First-principles data

At the r2SCAN+SOC level, Ta_Ti in γ-CuTi-type TiAg (substitution level 1/16) (remark: doubtful: it includes the strain energy of another functional's geometry) shows a ΔE_sub of 0.53 eV.